First-principles data

crystal, space group, case, theory, remark, result
GaAl5P5N, Cm, -, DFT (PBE), doubtful, direction-averaged hole mass m_h (harmonic mean) 0.338 m_e
rocksalt CuBr, -, -, DFT (PBEsol), -, Hill-averaged shear modulus G_H 15.24 GPa; polycrystalline Young's modulus (Hill) 42.44 GPa; c11 89.72 GPa; c12 53.94 GPa; c44 13.69 GPa; VRH Poisson's ratio 0.393
TiZrVSi6, #3, -, PET-OMat-S (machine-learned potential), -, bulk modulus 142 GPa
Ag5AuSn2, #25, -, DFT (PBE), -, lowest zone-center optical phonon frequency (negative if imaginary) 47.91 cm^-1
AuAlSSe, #31, -, MACE-MPA-0 (machine-learned potential), -, heat of formation -0.40 eV atom⁻¹
Ba3La2Bi3, P-4m2, -, MACE-MPA-0 (machine-learned potential), -, heat of formation -0.61 eV atom⁻¹
Tl3AlGa2S3Se3, #8, -, r2SCAN+D3(BJ), -, D_calc 5.995 g/cc; ⟨d_NN⟩ 2.498 Å; lattice constant a 6.618 Å; b-axis length 11.46 Å; c 8.420 Å; β (conventional cell) 105.2 deg
D022 NbAl3, #139, -, SevenNet-0 (machine-learned potential), -, cell volume per atom 16.1 Å³ per atom
hcp Ta, -, -, r2SCAN meta-GGA, doubtful: it includes the strain energy of another functional's geometry, ΔE relative to P42/mnm 311.9 meV per atom
NaLaVO4, #107, "[001], [100] shear strain component = +1.8%", vdW-DF-C09, -, net spin moment 0.11 μ_B/atom
TiMoAl4, #13, -, DFT (PBEsol), -, cell volume per atom 15.5 Å³ per atom
Ni2Ag3Cu11, P3m1, -, PET-OMat-S (machine-learned potential), -, heat of formation 0.11 eV atom⁻¹
CuNi3Sn2Bi, #8, "ε = +2% along [001], all other strain components zero", DFT (PBE), -, DOS near E_F (about ±0.2 eV) 0.596 states/eV per atom; strain energy 2.892 meV per atom; applied uniaxial stress (σ > 0 for tension) 2.448 GPa
PbNbO3, Pm-3m, -, r2SCAN meta-GGA, -, cell volume per atom 13.4 Å³ per atom
Fe2PtPdNi2, P2/m, -, DFT (PBE), -, net spin moment 1.28 μ_B/atom
SiSn, P-3m1, -, r2SCAN meta-GGA, doubtful, average electron speed at the Fermi level 4.285 10⁵ m/s